Simulation summary

With rev-vdW-DF2, we obtain for the ScHI₂ + H → ScI₂ + H₂ reaction with all species adsorbed on Al/Sc-terminated Al₃Sc(111) (remark: the saddle is only one stage's, and another may be higher; DFT didn't follow the whole path) a Sc-H distance in the transition state (breaking bond) of 2.10 Å, a H-H distance in the transition state (forming bond) of 1.02 Å, a magnitude of the transition state's imaginary frequency (rigid slab) of 550 cm-1, a net Bader charge on the adsorbate in the transition state of -0.52 e and a zero-point correction to the forward barrier of -0.04 eV.